Simulation summary

Calculations on gaseous Te(NEtMe)2 (name: bis(ethylmethylamido)tellurium) with ωB97M-V//ωB97X-D3(BJ) yield a weight of Te-centered 5p orbitals in the relaxed anion's excess-electron orbital of 48 %, a weight of N-centered 2p orbitals in the relaxed anion's excess-electron orbital of 36 %, a weight of H-centered 1s orbitals in the relaxed anion's excess-electron orbital of 6 %, an excess-electron orbital weight outside the occupied free-atom shells (relaxed anion) of 4 % and an RMS radius of the excess-electron orbital in the relaxed anion of 2.2 Å.